Calculated properties

With DFT-r2SCAN, we obtain for orthorhombic Sn4Ni4Y3 (Immm, no. 71) a Re εr at 633 nm wavelength of -3.2 and an absorptive part ε2 of the complex permittivity for 633 nm light of 11.

Calculations on Cs2Pd2ThTe4 (C2/m) with r²SCAN+rVV10 yield a Re εr at 633 nm wavelength of 9.4 and an absorptive part ε2 of the complex permittivity for 633 nm light of 3.3.